DFT results

bixbyite diindium trioxide, Fe_In, charge +2, spin 3/2, on the In site with 6 O at a mean 2.18 Å, about S6 symmetry, nucleus: In with 6 O at 2.17 to 2.23 Å, 5.07 Å from the atom with the most spin, mean of 6 alike by PBEsol on HSE06 geometries (remark: the isotropic part lacks core polarization) => ¹¹⁵In isotropic hyperfine constant -2.16 MHz, axial component of the ¹¹⁵In hyperfine tensor, (A∥ − a_iso)/2 0.11 MHz